Computed values

* a single Ag adatom at a close-packed step of Cu(100): transition-state theory on PBEsol with r2SCAN+rVV10's prefactor (remark: the same calculation in r2SCAN+rVV10 missed its lab check on barriers) rate per path of descending the step by a hop (25 °C) 2.3 s⁻¹, rate per path of descending the step by a hop (100 °C) 600 s⁻¹, rate per path of descending the step by a hop (250 °C) 340000 s⁻¹, rate per path of descending the step by a hop (400 °C) 1.2e+07 s⁻¹
* single Rh adatom at an A-type step on Rh(111) with Zn in every other edge site: transition-state theory on r2SCAN+rVV10 with PBEsol's prefactor (remark: this method missed its lab check on barriers; the slab's magnetism may be an artefact; the added element's arrangement is assumed) rate per path of descending the step by a hop (25 °C) 0.0015 s⁻¹, rate per path of descending the step by a hop (100 °C) 1.7 s⁻¹, rate per path of descending the step by a hop (250 °C) 5200 s⁻¹, rate per path of descending the step by a hop (400 °C) 440000 s⁻¹